Calculated properties

According to PBEsol, CdF2 (P42/mnm) has an average high-frequency dielectric constant of 2.601, a n_avg (long-wavelength limit, mean over directions) of 1.613 and a birefringence Δn (ne − no) of 0.043. Experimentally, CdF2 (C1 (fluorite), Fm-3m) has a refractive index of 1.56 (at 589 nm). Experimentally, CdF2 (fluorite, Fm-3m) has an electronic permittivity of 2.4.
According to r2SCAN, MgSiN2 (#166) has an average high-frequency dielectric constant of 4.814.
According to LDA, TiSiO4 (Cmmm) (remark: doubtful) has an average high-frequency dielectric constant of 5.789 and a n_avg (long-wavelength limit, mean over directions) of 2.406.
At the PBE level, AlIn2ScN4 (#99) (remark: doubtful) shows an average high-frequency dielectric constant of 9.548.